Calculated properties

aqueous cleavage of the Si-Si bond of SiH2-SiH2 in the ring SiH2(SiH2)3 (a cluster model of amorphous silicon) by F⁻, 3 further explicit waters, etchant at 1 mol/L, associative path by PBE0-D3(BJ)/SMD//B3LYP-D4 (remark: this method missed its lab check) → Gibbs energy of the fourth transition state relative to the separated reactants (H transfer, 25 °C) 54.5 kJ/mol, Gibbs energy of the product complex relative to the separated reactants (25 °C) -53.5 kJ/mol